crystal  symmetry  functional  remark  hole effective mass mh* harmonically averaged over directions [mₑ]
LuYSi2O7  C2  mBEEF  doubtful  2.719